DFT results

r²SCAN run on wurtzite gallium(III) nitride, In–Si complex (In_Ga–Si_Ga), charge +1, C1 symmetry, local vibrational mode: the 3rd highest of 7, mainly a stretch of N-Si (remark: may lie within the host's longitudinal optical band) finished: share of the mode's kinetic energy (on an N 1.78 Å from the defect's Si) = 0.60, share of the mode's kinetic energy (on the defect's Si) = 0.15, share of the mode's kinetic energy (on an N 1.77 Å from the defect's Si) = 0.04